We ran optB88-vdW//rev-vdW-DF2 on SiClI3 adsorbed on Si-terminated tetragonal WSi2(112) (remark: the same calculation in rev-vdW-DF2 missed its lab check; an adsorbate has partly split) and found that its adsorption energy E_ads (negative = bound) is -1.29 eV and its E_f (vs. HCl(g), SiH4(g), HI(g), H2(g)) is -4.13 eV.
When C in-diffusion at Si-terminated NiSi2(111) (C at 2.0 at./nm², from its strongest binding site on the surface to its strongest within 2.58 Å below it) is calculated with RPBE on rescaled rev-vdW-DF2 geometries (remark: not checked against measurements), the ZPE-uncorrected overall barrier is 0.83 eV.
When CH3CH* → CH3* + CH* on Si-terminated C54-TiSi2(111) is calculated with harmonic transition-state theory on r²SCAN+rVV10//rev-vdW-DF2 (remark: the same calculation in rev-vdW-DF2 missed its lab check on barriers), the log10 of the forward rate coefficient in s⁻¹ at 200 °C is -5.2, the log10 of the forward rate coefficient in s⁻¹ at 300 °C is -1.9, the log10 of the forward rate coefficient in s⁻¹ at 400 °C is 0.4 and the log10 of the site-normalized backward rate constant in s⁻¹ at unit coverages, 300 °C is -4.6.
We ran scalar-relativistic r²SCAN on the Pb + Bi system (two neutral atoms in free space) (lowest state found, E(AB) − E(A) − E(B)) (remark: not checked against measurements) and found that its interaction energy ΔE_int at 0.45 Å is 8685.5 eV, its interaction energy ΔE_int at 0.5 Å is 6115.4 eV, its interaction energy ΔE_int at 0.6 Å is 3302.9 eV, its interaction energy ΔE_int at 0.7 Å is 1916.8 eV, its interaction energy ΔE_int at 0.8 Å is 1155.1 eV and its interaction energy ΔE_int at 0.9 Å is 719.5 eV.
When a hydroxyl's O at interstitial H (charge +1) in a-InGaZnO4 (low density, 5.24 g/cc) is calculated with r²SCAN with a full core hole (remark: such values missed their lab check; a learned potential made the glass; some sites aren't minima in HSE06; some sites include a lasting rearrangement of the glass), the shift in the centre of gravity of the O K-edge absorption with respect to the same atom in the absence of the defect, mean across the 3 sites with 1 In and 1 Ga bonded neighbours is 1.01 eV and the shift in the centre of gravity of the O K-edge absorption with respect to the same atom in the absence of the defect, mean across the 3 sites with 1 In and 2 Zn bonded neighbours is 0.68 eV.
When rutile TiO2 with 2 Ti replaced by Al and 1 oxygen vacancy in a supercell of 8 formula units ((110) film, biaxial strain ε = -1%, minimum-energy configuration among those sampled, Cm space group) is calculated with r²SCAN+rVV10 (remark: not checked against measurements), the average length of the bonds to aluminum is 1.864 Å, the shortest Al–X bond (X = any bonded atom) is 1.778 Å, the effective co-ordination number of aluminum is 5.5, the maximum Al displacement from the ideal position is 0.28 Å, the average length of the bonds to titanium is 1.916 Å and the shortest Ti–X bond (X = any bonded atom) is 1.743 Å.
When a shorted PbTiO3 FeCAP (P4mm phase, (001) orientation) with SrO-terminated SrRuO3(001) on both sides (17 cation-containing layers, TiO2 facing the electrodes, film at -3% equibiaxial strain, cubic SrRuO3 perovskite strained into registry with it, atomically abrupt, monodomain) is calculated with r²SCAN+rVV10 (remark: the same calculation in HSE06 missed its lab check; sensitive to spin; carriers spilled into the film in r2SCAN+rVV10, so barriers and fields reflect a pinned band edge, not the interface), the electron Schottky barrier height with polarization pointing away from the interface is 2.26 eV, the φBn at the interface where P points from the film into the electrode is -0.57 eV, the hole Schottky barrier height with polarization pointing away from the interface is -0.24 eV and the hole Schottky barrier height with polarization pointing toward the interface is 2.59 eV.
We ran r2SCAN on Ni on Si's site in zinc-blende GeSi [F-43m] (remark: this charge state isn't settled) and found that its shortest Ni–Ge bond length, q = 0 is 2.26 Å, its off-center distance of the Ni dopant, charge state 0 is 0.18 Å, its shortest Ni–Ge bond length, q = -2 is 2.23 Å and its off-center distance of the Ni dopant, charge state -2 is 0.05 Å.
When Pt_Pd substitutional impurity in unsupported 2D penta-PdS2 is calculated with rev-vdW-DF2 (remark: not checked against measurements), the formation energy when neutral (from fcc Pt and fcc Pd) is -0.09 eV.
We ran rev-vdW-DF2 with spin-orbit coupling on an antiparallel MoSe2-on-WSe2 heterobilayer with AbA CbC stacking (stacking listed bottom to top, anions in uppercase, strained to a common in-plane lattice constant, symmetric dual-gate doping, electronic temperature 300 K, fixed atomic positions) (remark: not checked against measurements; rough if the carriers fill a light pocket) and found that its Fermi level position with respect to the VBM for 3×10¹³ holes/cm² is -110 meV, its Fermi level position with respect to the VBM for 1×10¹³ holes/cm² is -52 meV, its Fermi level position with respect to the VBM for 0.3×10¹³ holes/cm² is -1 meV, its height of the Fermi level above the bottom of the conduction band at 0.3×10¹³ electrons per square centimeter is -61 meV, its height of the Fermi level above the bottom of the conduction band at 1×10¹³ electrons per square centimeter is -26 meV and its height of the Fermi level above the bottom of the conduction band at 3×10¹³ electrons per square centimeter is 12 meV.
We ran HSE06 on r²SCAN geometries on an O atom (bonded to 2 In and 2 Zn; 2.99 Å from the defect) at interstitial H (charge -1; as H on metal; nearest metals Zn at 1.7 Å, Zn at 1.7 Å, Zn at 2.6 Å, Zn at 2.6 Å and Zn at 2.7 Å) in non-crystalline In-Zn oxide of metal composition In:Zn = 1:3 (remark: such values missed their lab check; a learned potential made the glass; usually not the lowest form at this charge) and found that its oxygen-17 quadrupolar coupling C_Q is -2.90 MHz.
We ran ωB97M-V/C-PCM//B3LYP-D4 on Ge–O bond cleavage in Ge(OH)3-OGe(OH)3 (GeO2 cluster model) by HO2⁻ in aqueous solution with the anion's O–O bond left intact (explicit solvation by 3 further H2O, 1 mol dm⁻³ etchant, by an associative mechanism) (remark: this method missed its lab check) and found that its relative Gibbs energy of the pre-reactive complex (25 °C, separated reactants as zero) is -30.3 kJ mol⁻¹, its ΔG at 25 °C from the separated reactants to the first transition state (Ge–O bond formation with hydrogen transfer) is -16.9 kJ mol⁻¹, its ΔG of the adduct intermediate with respect to the separate reactants at 25 °C is -50.9 kJ mol⁻¹, its ΔG of TS2 vs. separated reactants (Ge–O cleavage, 25 °C) is -2.6 kJ mol⁻¹ and its Gibbs energy ΔG of the post-reactive complex relative to the reactants at infinite separation (25 °C) is -37.6 kJ mol⁻¹.